We ran optB88-vdW//r2SCAN+rVV10 on the reaction O-[C3H9Si]* + TaCl5 → O-TaCl4* + [C3H9Si]Cl at a full inhibitor layer of (dimethylamino)trimethylsilane (bound by SiMe3(NMe2) + H* → SiC3H9* + C2H7N; 2.8 per nm²) on amorphous SiO<sub>2</sub> with 4.1 OH/nm² (1.45 nm² cell) (remark: not checked against measurements; one patch of a glass that a learned potential made; the slab has a lower form) and found that its reaction energy (from the separated reactants to the adsorbed products) is -0.28 eV and its reaction energy (from the separated reactants to the separated products) is -0.43 eV. We ran rev-vdW-DF2 on H* + BF* → B* + HF* on Mo(111) (remark: not checked against measurements) and found that its reaction energy (each species adsorbed separately) is 1.39 eV. We ran rev-vdW-DF2 on TaHF<sub>4</sub>(a) → TaF<sub>4</sub>(a) + H(a) on the Al-terminated (110) face of Al<sub>3</sub>Ta (remark: this method puts whole depositions too far uphill) and found that its reaction energy (each species adsorbed separately) is 0.30 eV. We ran RPBE//rev-vdW-DF2 on cyclo[C(CHC)CH(O)CHCHCHCH]* + O* → cyclo[C(CHC)CH(O)CHCCHCH]* + OH* on Ru(10-11) (remark: not checked against measurements) and found that its reaction energy (each species adsorbed separately) is 0.53 eV. When the reaction Mo(N(CH3)2)(NH)* → Mo(N(CH3)2)N* + H* on Mo/N-terminated β-Mo2N(001) is calculated with optB88-vdW//rev-vdW-DF2 (remark: this method puts whole depositions too far uphill), the reaction energy (each species adsorbed separately) is 0.21 eV. We ran RPBE//rev-vdW-DF2 on SiBr<sub>2</sub>Cl(ads) → SiBrCl(ads) + Br(ads) on hexagonal MoSi<sub>2</sub>(10-11) (Si termination) (remark: not checked against measurements; the surface itself rearranges) and found that its reaction energy (each species adsorbed separately) is -0.89 eV. We ran optB88-vdW//rev-vdW-DF2 on the reaction PtCl2(CO)2* + Si* → PtCl(CO)2* + SiCl* on Si-terminated PtSi(011) (axes b < a < c) (remark: this method puts whole depositions too far uphill; a pose with a barely broken bond is lower; a bond is so stretched that an adsorbate may be little more than its pieces) and found that its reaction energy (each species adsorbed separately) is -1.03 eV. We ran rev-vdW-DF2 on r2SCAN+rVV10 geometries on the reaction Si-C + H2 → Si-H + H-C of one molecule with one Si-C bond in amorphous SiBCN with 8% H (modelled as Si28B24N54C8H10) (at one 1.82 Å bond picked for a low transition state, with the attacked Si bonded to 3 N and 1 C, and the leaving C to 1 B and 2 Si at angles of 106° and 133° to the bond) (remark: the same calculation in r2SCAN+rVV10 missed its lab check on reaction energies; the glass is a bond-switching model; other bonds change too; this glass's gap and easiest reactions may be those of defects; the attacked bond doesn't fully break; counted from a lower form of the glass) and found that its reaction energy (from the free gas and the empty glass, negative if favourable) is 0.33 eV. We ran rev-vdW-DF2 on TiH(NH)* → TiH* + NH* on N/Ti-terminated TiN(100) (remark: this method puts whole depositions too far uphill) and found that its reaction energy (each species adsorbed separately) is 2.38 eV. We ran r2SCAN+rVV10 on the reaction N-H* + HfCp(NMe2)3 → N-Hf(C5H5)(NMe2)2* + HNMe2 (HfCp(NMe2)3 = (cyclopentadienyl)tris(dimethylamido)hafnium) at a full inhibitor layer of 1,2,4-triazole (bound by triazole + NH2* → C2H2N3* + NH3; 3.4 per nm²) on amorphous Si<sub>3</sub>N<sub>4</sub> with 4.3 NH<sub>2</sub> and 4.3 NH per 100 Å² of surface (1.16 nm² cell) (remark: not checked against measurements; its edge-sharing tetrahedra may be unusually reactive; one patch of a glass that a learned potential made; the separated products may be too high; the slab has a lower form) and found that its reaction energy (from the separated reactants to the separated products) is -0.24 eV. When the reaction O-[C4H12NSi]* + MoCl5 → O-MoCl4* + [C4H12NSi]Cl at a full inhibitor layer of bis(dimethylamino)dimethylsilane (bound by SiMe2(NMe2)2 + H* → SiC4H12N* + C2H7N; 3.1 per nm²), less one molecule per cell, on amorphous Ta<sub>2</sub>O<sub>5</sub> with 4.7 OH/nm² (1.27 nm² cell) is calculated with rev-vdW-DF2//r2SCAN+rVV10 (remark: not checked against measurements; one patch of a glass that a learned potential made; other bonds change too; the slab has a lower form), the reaction energy (from the separated reactants to the adsorbed products) is -0.11 eV and the reaction energy (from the separated reactants to the separated products) is -0.62 eV. We ran r2SCAN+rVV10 on the reaction O-[C3H9Si]* + HfCp(NMe2)3 → O-Hf(C5H5)(NMe2)2* + [C3H9Si]NMe2 (HfCp(NMe2)3 = (cyclopentadienyl)tris(dimethylamido)hafnium) at a full inhibitor layer of (dimethylamino)trimethylsilane (bound by SiMe3(NMe2) + H* → SiC3H9* + C2H7N; 2.5 per nm²), less one molecule per cell, on amorphous HfO<sub>2</sub> with 6.7 OH/nm² (1.19 nm² cell) (remark: not checked against measurements; one patch of a glass that a learned potential made; other bonds change too) and found that its reaction energy (from the separated reactants to the adsorbed products) is -0.93 eV and its reaction energy (from the separated reactants to the separated products) is -0.41 eV. We ran optB88-vdW//rev-vdW-DF2 on the reaction SiH3Cl* → SiH3* + Cl* on Ni/Si-terminated NiSi(111) (remark: not checked against measurements) and found that its reaction energy (each species adsorbed separately) is -1.30 eV. When Rh(C<sub>2</sub>H<sub>5</sub>)(CO)<sub>2</sub>(a) → Rh(CO)<sub>2</sub>(a) + C<sub>2</sub>H<sub>5</sub>(a) on the rhodium (111) surface is calculated with rev-vdW-DF2 (remark: this method puts whole depositions too far uphill), the reaction energy (each species adsorbed separately) is 0.14 eV. When the decomposition of chemisorbed or physisorbed SiClF to surface-bound SiF and Cl on Si/Ti-terminated Ti<sub>5</sub>Si<sub>3</sub>(0001) is calculated with optB88-vdW//rev-vdW-DF2 (remark: not checked against measurements; the program warned about an electronic state), the reaction energy (each species adsorbed separately) is -0.83 eV. When the ligand transfer F* + AlCl(CH3)2 → Cl* + AlF(CH3)2, which hands Cl to a top Al atom (originally bonded to 3 O and 3 F) on fluorinated α-Al2O3(0001), with 15.3 F per nm² (1.37 nm² cell) is calculated with RPBE//r2SCAN+rVV10 (remark: not checked against measurements; a surface atom is also pulled from its site; the product has a lower form), the reaction energy (from the separated reactants to the separated products) is 1.75 eV and the desorption energy of the gaseous product is 0.71 eV.